DFT results

At the PBE+D3(BJ) level, AuSnTeSe in R3m shows a density of electronic states g(E) within roughly 0.2 eV on either side of the Fermi level of 0.433 states/eV per atom and an average Fermi velocity of 7.732 10⁵ m/s. According to PBE+D4, BaHg in Pm-3m (+1% biaxial strain in the (001) plane) has a density of electronic states g(E) within roughly 0.2 eV on either side of the Fermi level of 0.704 states/eV per atom, an average Fermi velocity of 6.603 10⁵ m/s, a ΔE vs. the undeformed cell of 1.254 meV atom⁻¹ and a half-trace of the in-plane stress tensor (compression negative) of 0.505 GPa. At the GGA-PBEsol level, Ni4InBi in P-6m2, no. 187 shows a density of electronic states g(E) within roughly 0.2 eV on either side of the Fermi level of 0.716 states/eV per atom. According to GGA-PBEsol, Sc2V2PtCu in P4/mmm, no. 123 has a density of electronic states g(E) within roughly 0.2 eV on either side of the Fermi level of 0.928 states/eV per atom.